According to PBE, a neutral sodium-site vacancy (site 3 of 3) in Na5LiF6 (P-3m1) (cell size N_atoms = 36) has an average outward displacement of the defect's nearest neighbors of 0.149 Å and a maximum host-atom displacement Δr_max of 0.217 Å.
At the PBEsol level, a neutral nitrogen-site vacancy (site 2 of 8) in GeSi2N4 (Pm) (cell size N_atoms = 28) shows an average outward displacement of the defect's nearest neighbors of -0.110 Å and a maximum host-atom displacement Δr_max of 0.331 Å.
At the PBE level, a neutral oxygen-site vacancy (site 4 of 6) in La3YO6 (P3m1) (cell size N_atoms = 30) shows an average outward displacement of the defect's nearest neighbors of 0.101 Å and a maximum host-atom displacement Δr_max of 0.113 Å.
According to r2SCAN, a neutral germanium-site vacancy (next to 2 Ge, 2 Mo, 3 Si and 3 W) in WMoGe2Si2 (Amm2) (cell size N_atoms = 36) has an average outward displacement of the defect's nearest neighbors of -0.057 Å and a maximum host-atom displacement Δr_max of 0.219 Å.
At the PBE level, a neutral oxygen-site vacancy (site 3 of 3) in Fe4O3F5 (Amm2) (cell size N_atoms = 24) shows an average outward displacement of the defect's nearest neighbors of 0.316 Å and a maximum host-atom displacement Δr_max of 0.516 Å.
At the PBE+D3(BJ) level, a neutral tin-site vacancy in Sn2GeSe6 (C2/m) (cell size N_atoms = 27) shows an average outward displacement of the defect's nearest neighbors of -0.429 Å and a maximum host-atom displacement Δr_max of 2.267 Å.
At the PBEsol level, a neutral gallium antisite on the aluminum site (next to 2 P and 2 Sb) in Al2Ga2PSb3 (Amm2) (cell size N_atoms = 32) shows an average outward displacement of the defect's nearest neighbors of -0.002 Å and a maximum host-atom displacement Δr_max of 0.016 Å.
According to PBE, a neutral strontium-site vacancy in Ba3SrS4 (Pm-3m) (cell size N_atoms = 32) has an average outward displacement of the defect's nearest neighbors of 0.266 Å and a maximum host-atom displacement Δr_max of 0.266 Å.